{"formula": "bare, unpassivated (10-10) GaN", "case": "surface Ga atom (bonded to 3 N, and to Cl of the adsorbate; level with the adsorbate-free surface's top heavy atom; one of 2 alike) beside intact adsorbed HfCl4, adsorption density 1.01 nm⁻²", "xc": "PBEsol ΔSCF on r²SCAN+rVV10 geometries", "remark": "its lab check passed, but had no case like this; its calibration, in a metal, may not carry over", "core-level Ga 2p3/2 binding energy (from the vacuum level of the adsorbate-free surface, calibrated to one measured line) [eV]": 1121.86}